Calculated properties

Ge7S2Se2Te3 (R-3m) was studied in MACE-MPA-0 (machine-learned potential), where its volume equals 23.7 Å³ per atom.

Within DFT-r2SCAN, Ge4SSe2Te (R3m) is found to have a formation energy of -0.12 eV per atom.

Within DFT-r2SCAN, PbSn2HgTe4 (Imma) (Imma order with 46% unlike pairs) is found to have a calculated band gap of 0.00 eV.

Within DFT-r2SCAN, Ag2BiAsSe4 (Imma) (at 2 GPa) is found to have a calculated band gap of 0.00 eV.

Pb2ZnSnTe4 (P2/m) was studied in DFT-HSE06, where its density of states within about 0.2 eV of the Fermi level equals 0.064 states/eV per atom.

Within DFT-PBEsol, RbTlZn2As2 (P-3m1) is found to have a hole mass (harmonic mean over directions) of 0.382 m_e.

RuCuZn2 (R-3m) was studied in RPA@r²SCAN, where its formation energy equals -0.02 eV per atom.

HfNi2Si2 (I4/mmm) (+0.75% uniaxial strain along [100]) was studied in DFT-r2SCAN, where its volume equals 13.3 Å³ per atom.